MgZn$_2$Se$_3$ (P3m1, trigonal) (at the lattice parameters of MgZn$_2$S$_3$) was studied in HSE06@PBE, where its theoretical direct gap E$_g$,dir equals 3.236 eV.

ordered Ge$_{0.2}$Si$_{0.8}$C (R3m, rhombohedral) was studied in r2SCAN+rVV10, where its electronic DOS in a window of about ±0.2 eV centered on the Fermi energy equals 0.156 states/eV per atom.

Within PW91, ordered Mg$_{0.75}$Zn$_{0.25}$S (P3m1, trigonal) is found to have a formation enthalpy of -1.39 eV/atom.

WTiSSe3 (P3m1) (+2% biaxial strain in the (0001) plane) was studied in r2SCAN+rVV10, where its electronic DOS in a window of about ±0.2 eV centered on the Fermi energy equals 0.169 states/eV per atom.

VSe$_2$ (P$\bar{3}$m1, trigonal) (+2.25% biaxial (0001) strain at constant perpendicular cell length) was studied in PBE+D3(BJ), where its theoretical bandgap energy equals 0.00 eV.

Within r2SCAN+D3(BJ), ordered In$_{0.5}$Al$_{0.5}$As$_{0.5}$Sb$_{0.5}$ (P3m1, trigonal) (remark: doubtful: it includes the strain energy of another functional's geometry) is found to have a formation enthalpy of -0.31 eV/atom.

Within rev-vdW-DF2, GeSc$_2$S$_2$Te$_2$ (Cm, monoclinic) (external pressure of 4 GPa) is found to have a volume of 23.6 A^3/atom.

Within rigid-ion Morse (force field), MgCo$_3$O$_4$ (Cm, monoclinic) is found to have a Voigt–Reuss–Hill shear modulus of 32.59 GPa, an E$_{VRH}$ of 89.48 GPa, a ν$_H$ of 0.373, a longitudinal sound velocity v$_l$ (polycrystalline) of 5.919 km s⁻¹, a transverse acoustic velocity v$_T$ in polycrystalline form of 2.666 km s⁻¹ and a Debye temperature from elastic constants of 391.0 K.

Within PET-MAD-S 1.6 (machine-learned potential), NbMo$_5$ (Cmmm, orthorhombic) is found to have a volume of 16.1 A^3/atom.

Within DFT (PBEsol), CuAl (Pm$\bar{3}$m, cubic) is found to have an electronic DOS in a window of about ±0.2 eV centered on the Fermi energy of 0.323 states/eV per atom and an average band velocity magnitude at E$_F$ of 8.850 10⁵ m/s.

CdAl2Se2Te2 (C2) was studied in LAK, where its directional harmonic mean hole mass ⟨1/m$_h$*⟩⁻¹ equals 0.395 mₑ.

Ni$_3$Au$_3$Sn$_2$ (Pmm2, orthorhombic) was studied in DFT (LDA) (remark: doubtful: it includes the strain energy of another functional's geometry), where its formation enthalpy equals -0.02 eV/atom.

Within DFT (PBEsol), Sr2RuNbO6 (C2/m) (+2% uniaxial strain along [010]) is found to have a volume of 12.5 A^3/atom.

GeSi$_{11}$ (C2, monoclinic) was studied in PET-OMAD-S (machine-learned potential), where its volume equals 20.2 A^3/atom.

Within DFT (PBE), Li$_2$MnCl$_4$ (Fmmm, orthorhombic) ((001) in-plane biaxial strain of -1.5%) is found to have a longest center-to-vertex distance in the Li coordination polyhedron of 2.661 Å and a strain perpendicular to the (001) plane of 1.587 %.

zinc-blende AlP was studied in DFT (PBE), where its conduction-band effective mass equals 0.33 mₑ.